DFT results

With DFT-r2SCAN, we obtain for a neutral B_i center in Sn7Fe3 (space group Im-3m) (iron-rich, 40 atoms/cell) a defect formation energy of 1.36 eV.
Calculations on a neutral Mg_i center in Ga9ZnMg2 (space group P4/mmm) (pure-element reservoirs, 24-atom supercell) with SevenNet-0 (machine-learned potential) yield a defect formation energy of -0.26 eV.
Calculations on a neutral V_Ta center (next to 8 Ta) in Ta5Ti2 (space group I4/mmm) (tantalum-rich, 35 atoms/cell) with vdW-DF2 (remark: doubtful: it includes the strain energy of another functional's geometry) yield a defect formation energy of 1.86 eV.
Calculations on a neutral V_Si center (next to 1 Ge and 3 Sn) in ordered Sn0.2Ge0.2Si0.6 (space group C2/m) (pure-element reservoirs, 30-atom supercell) with AM05 (remark: doubtful: it includes the strain energy of another functional's geometry) yield a defect formation energy of 0.91 eV.
With r2SCAN+rVV10, we obtain for a neutral Ni_Se center in a sheet of Ni5SiSe2 (pure-element reservoirs, 32-atom supercell) (remark: doubtful: the cells may be in different spin or electronic states, so their differences needn't come from the stated change) a defect formation energy of 3.18 eV.
With TM, we obtain for a neutral V_Al center in Al2ZrSr3O9 (space group P-3m1) (pure-element reservoirs, 45-atom supercell) (remark: doubtful: it includes the strain energy of another functional's geometry) a defect formation energy of 13.61 eV.
Calculations on a neutral Vac_V center in VTe4 (space group Cccm) (vanadium-rich, 30 atoms/cell) with DFT-HSE06 (remark: doubtful: it includes the strain energy of another functional's geometry) yield a defect formation energy of 1.65 eV.
With SCAN+rVV10, we obtain for a neutral V_Se center (site 2 of 2) in CrRbSe2 (space group R3m) (pure-element reservoirs, 28-atom supercell) (remark: doubtful: it includes the strain energy of another functional's geometry) a defect formation energy of 3.37 eV.
Calculations on a neutral Ne interstitial in La12AlSn3 (space group P4/mmm) (32-atom cell, from the pure elements) with r2SCAN+SOC (remark: doubtful: it includes the strain energy of another functional's geometry) yield a defect formation energy of 2.77 eV.
Calculations on a neutral V_Ga center (next to 3 N and 1 P) in AlGa5N3P3 (space group Cm) (pure-element reservoirs, 36-atom supercell) with AM05 (remark: doubtful: it includes the strain energy of another functional's geometry) yield a defect formation energy of 4.13 eV.
With DFT-PBEsol, we obtain for a neutral N vacancy (site 1 of 4) in Sc7AlN8 (space group P2/m) (32-atom cell, from the pure elements) a defect formation energy of 3.68 eV.
Calculations on a neutral Ga_i center in AlGa5As5Sb (space group Pm) (pure-element reservoirs, 24-atom supercell) with PET-MAD-S 1.6 (machine-learned potential) yield a defect formation energy of 2.35 eV.
Calculations on a neutral Ga vacancy (site 1 of 2) in In4Ga3AlP8 (space group Cm) (32-atom cell, from the pure elements) with DFT-HSE06 (remark: doubtful: it includes the strain energy of another functional's geometry) yield a defect formation energy of 5.06 eV.
Calculations on a neutral V_Ir center in Ir6Nb7 (space group R-3m) (iridium-rich, 52 atoms/cell) with PET-OMat-S (machine-learned potential) yield a defect formation energy of 2.70 eV.
Calculations on a neutral La_Au center (5-fold site) in Au2LaGe2 (space group P4/nmm) (pure-element reservoirs, 30-atom supercell) with DFT-r2SCAN yield a defect formation energy of 1.94 eV.
With BEEF-vdW, we obtain for a neutral V_Si center (next to 10 Mo) in Mo10Si5P (space group C2) (pure-element reservoirs, 32-atom supercell) (remark: doubtful: it includes the strain energy of another functional's geometry) a defect formation energy of 2.72 eV.